Calculated properties

compound & space group & method & result \\
\hline
CaMg$_{2}$Ag$_{2}$ & I4/mmm, tetragonal & DFT-r2SCAN & nearest neighbours (Ag–Ag) 2.71 Å; nearest neighbours (Mg–Ag) 2.79 Å; nearest neighbours (Ca–Ag) 3.33 Å \\
AsTeO$_{5}$ & C2/c, monoclinic & DFT-r2SCAN & nearest neighbours (As–O) 1.69 Å; nearest neighbours (Te–O) 1.96 Å \\